Simulation summary

[r²SCAN] diamond cubic silicon, Au on a lattice site next to O in an interstitial position, total magnetization (μB): 0 for q = +1, 1 for q = 0 (remark: this method missed its lab check): (+/0) thermodynamic transition level above the valence band edge = 0.14 eV, (+/0) thermodynamic transition level below the conduction band edge = 0.64 eV
[r2SCAN+rVV10 with HSE06 band edges] orthorhombic Sb2Se3 (space group Pnma), interstitial Al (remark: a lower state may be missing): (3+/+) thermodynamic transition level above the valence band edge = 0.72 eV, (3+/+) thermodynamic transition level below the conduction band edge = 0.69 eV
[DD-r2SCAN] α-quartz germanium dioxide, N-on-O substitution next to a P-on-Ge substitution, lowest-energy configuration for each charge state (remark: the pair may not be bound; not checked against measurements): (+/0) thermodynamic transition level above the valence band edge = 3.32 eV, dε(+1/0)/dP, referenced to the VBM = 3 meV/GPa, pressure dependence of the (+1/0) level depth below EC, d(EC − ET)/dP = 45 meV/GPa
[r²SCAN] 4H-silicon carbide, Cl-on-C substitution next to a Sc-on-Si substitution, lowest-energy configuration for each charge state (remark: not checked against measurements): (+/0) thermodynamic transition level above the valence band edge = 2.21 eV, dε(+1/0)/dP, referenced to the VBM = 8 meV/GPa, pressure dependence of the (+1/0) level depth below EC, d(EC − ET)/dP = -5 meV/GPa
[HSE06] ordered Hf0.5Zr0.5O2 (space group P2_1), Pt-on-Zr substitution, ordered phase of the alloy (remark: spin-orbit coupling matters here, and is left out; less sure for a partly filled d or f shell; the host's gap may be too narrow): (+/0) thermodynamic transition level above the valence band edge = 1.05 eV, (+/0) thermodynamic transition level below the conduction band edge = 4.69 eV, (2-/4-) thermodynamic transition level above the valence band edge = 4.17 eV, (2-/4-) thermodynamic transition level below the conduction band edge = 1.57 eV
[DD-PBE0 on r2SCAN geometries] interstitially incorporated In in amorphous CaMgSi2O6, energetically preferred site of each cell, arithmetic mean over cells (remark: not checked against measurements; a learned potential made the glass): (3+/+) thermodynamic transition level above the valence band edge = 4.28 eV, (+/0) thermodynamic transition level above the valence band edge = 6.00 eV
[DD-r2SCAN] wurtzite aluminum nitride, As-on-Al substitution, total magnetization (μB): 1 for q = -3, 0 for q = -4 (remark: one charge is never the lowest (negative U); an unsure charge correction): (3-/4-) thermodynamic transition level above the valence band edge = 6.07 eV, (3-/4-) thermodynamic transition level below the conduction band edge = 0.57 eV
[HSE06] neighbouring Fe_W + O_Se defect pair in a free-standing 2H-WSe2 monolayer (remark: a charge is only barely stable; such values missed their lab check): (+/0) thermodynamic transition level above the valence band edge = 0.02 eV, (+/0) thermodynamic transition level below the conduction band edge = 2.06 eV, (+1/0) transition level referenced to vacuum = -5.46 eV
[HSE06] beta-silicon nitride (space group P6_3/m), N vacancy next to H in an interstitial position, 3-coordinate N site, mean N–Si bond length 1.73 Å, spin-only moments 1 μB (charge +1) and 0 μB (charge 0), charge +1 in a higher-lying local minimum (remark: one charge is never the lowest (negative U)): (+/0) thermodynamic transition level above the valence band edge = 0.77 eV, (+/0) thermodynamic transition level below the conduction band edge = 5.00 eV
[r2SCAN+rVV10 with HSE06 band edges + a hydrogenic model with r2SCAN's band mass] clausthalite (lead selenide), Cu in an interstitial position (remark: a lower state may be missing; spin-orbit coupling matters here, and is left out; less sure for a partly filled d or f shell; this method missed its lab check): (+/0) thermodynamic transition level above the valence band edge = 0.72 eV, (+/0) thermodynamic transition level below the conduction band edge = 0.00 eV
[r²SCAN] α-quartz silica (space group P3_221), Zr-on-Si substitution next to an O self-interstitial, lowest-energy configuration for each charge state (remark: not checked against measurements): (0/-) thermodynamic transition level above the valence band edge = 2.65 eV, dε(0/-1)/dP, referenced to the VBM = 9 meV/GPa, pressure dependence of the (0/-1) level depth below EC, d(EC − ET)/dP = 84 meV/GPa
[G0W0@r2SCAN + r2SCAN relaxation energies] MgZn3Se4 (space group P-43m), interstitial Si, an ordered alloy (remark: a lower state may be missing; the guest may have taken a host atom's site; an unsure finite-size correction; the host's gap may be too narrow; not converged with the cell's size; not checked against measurements): (4+/2+) thermodynamic transition level above the valence band edge = 0.88 eV